DFT results

crystal & functional & remark & result \\
\hline
antifluorite Li2Se & PBE0 & - & theoretical band gap 4.91 eV \\
2H-Ag & PET-OMat-S (machine-learned potential) & without LO-TO splitting & highest zone-center phonon 158 cm⁻¹ \\